Computed values

Q: What does r²SCAN give for a (211)-oriented surface of Zr₂Ir in I4/mcm?
A: The work function is 3.94 eV.

Task: estimate the r2SCAN, for the best-conducting or the mean polarisation result for Sc3SbSe2 in C2/c (remark: above a zero of ε1 at 1.48 eV that is too damped to count).
Answer: energy of the first plasmon for the polarisation of highest conductivity or averaged over polarisations 17.71 eV

Q: What does r2SCAN+U give for Ba₃CrO₆ in Cmc2₁?
A: The mean atomic volume is 20.2 Å³ per atom.

Q: What does r²SCAN give for a (103)-oriented surface of Cr₂Mn₃Ga in P4/mmm?
A: The work function is 4.55 eV.

Task: estimate the Meep, on r2SCAN result for Ru3ZnSi2 in P4/mmm.
Answer: image contrast of the mask's dense lines 99.8 % and mask's best-focus shift between two pitches 9.2 nm

Task: estimate the r²SCAN result for Ba₂YAs₃ in C2/m.
Answer: bulk modulus B 44 GPa

Task: estimate the r²SCAN result for YMgIr in Pnma.
Answer: G 40 GPa and E-modulus 107 GPa

Q: What does r²SCAN give for the (11-20) surface of Sr4PdO6 in R-3c?
A: The γ_surf is 0.92 J m-2.

Q: What does an optimally tuned hybrid with spin-orbit coupling give for Ag₂SnSeS₂ in Cmc2₁?
A: The theoretical energy band gap is 1.24 eV.

Q: What does r²SCAN give for alpha-cadmium diphosphide?
A: The formation energy per atom is -0.20 eV/atom.

Task: estimate the Boltzmann equation in PET-MAD, on a structure that the potential relaxed and DFT didn't, with Y's mass set to 121.8 result for Y₂In₄S₉ in P3̄c1 (temperature: 300, mass of: Y, mass: 121.8).
Answer: orientationally averaged κ_ph at T = 300 K from the BTE with a machine-learned force field and an artificial mass for one element 2.79 W m⁻¹ K⁻¹, largest principal value of the MLIP-BTE lattice thermal conductivity tensor at 300 K after mass substitution on one element 3.29 W m⁻¹ K⁻¹, smallest eigenvalue of κ_lat (MLIP, phonon BTE, T = 300 K, one element's mass altered) 2.55 W m⁻¹ K⁻¹, lattice thermal conductivity anisotropy ratio κ_max/κ_min at 300 K (BTE, machine-learned potential, one element's mass changed) 1.29, isotopically pure κ_lat at 300 K (orientational average, phonon BTE, machine-learned force field, mass substitution on one element) 2.86 W m⁻¹ K⁻¹ and average phonon linewidth-to-frequency ratio at 300 K from the Boltzmann transport equation using a machine-learned potential with the mass of one element altered 3.16 %

Q: What does r²SCAN give for ScCo₃C in Pm3̄m?
A: The second-highest principal plasma energy divided by the highest is 1, the flat-surface solar absorptance is 53 %, the luminous transmittance in daylight (10 nm film) is 23 %, the −ε′/ε″ (633 nm) is 0.00, the reflectance (633 nm) is 51 % and the reflectance contrast between polarisations at 633 nm is 0 points.

Q: What does Boltzmann equation in r2SCAN+U give for CaLaMnNbO₆ in P2₁ (temperature: 300) (remark: without scattering by spins)?
A: The κ_l,avg at T = 300 K from r²SCAN+U is 2.66 W m⁻¹ K⁻¹, the smallest principal value of the lattice thermal conductivity tensor at 300 K from the Boltzmann transport equation with r²SCAN+U is 2.54 W m⁻¹ K⁻¹ and the r2SCAN+U Boltzmann-transport phonon thermal conductivity anisotropy factor (highest/lowest direction) at T = 300 K is 1.12.

Task: estimate the r2SCAN+rVV10 result for strontium tellurate (SrTeO₄) in P2₁/c.
Answer: formation energy per atom -2.02 eV/atom

Q: What does r2SCAN+rVV10 give for Ni₄Sb₃Se₅ in R3?
A: The mean atomic volume is 18.2 Å³ per atom.

Task: estimate the r2SCAN+rVV10 result for Ti₄Ni₂As₃ in Amm2.
Answer: formation energy per atom -0.88 eV/atom